Simulation summary

When PdY$_{7}$Br$_{12}$ (R$\bar{3}$) is calculated with HSE06 hybrid DFT, the calculated direct band gap is 0.61 eV.
We ran r2SCAN meta-GGA on Mg$_{2}$CaF$_{6}$ (C2/m) and found that its calculated direct band gap is 7.98 eV.
We ran HSE06 hybrid DFT on CuAc$_{4}$O$_{7}$ (C2/m) and found that its calculated direct band gap is 3.15 eV and its calculated fundamental gap including spin–orbit effects is 3.03 eV.
We ran HSE06 hybrid DFT on La4Se5S (Immm) and found that its calculated direct band gap is 1.42 eV and its calculated fundamental gap including spin–orbit effects is 1.27 eV.
We ran HSE06 hybrid DFT on NbCuK$_{2}$Se$_{4}$ (Fddd) and found that its calculated direct band gap is 2.68 eV and its calculated fundamental gap including spin–orbit effects is 2.48 eV.
We ran HSE06 hybrid DFT on CrCl$_{3}$·6H$_{2}$O (C2/c) and found that its calculated direct band gap is 4.57 eV.
When Rb2Rh2US6 (C2/m) is calculated with HSE06 hybrid DFT, the calculated direct band gap is 1.85 eV.
When Rb$_{3}$SO$_{4}$F (I4/mcm) is calculated with HSE06 hybrid DFT, the calculated direct band gap is 7.12 eV and the calculated fundamental gap including spin–orbit effects is 7.06 eV.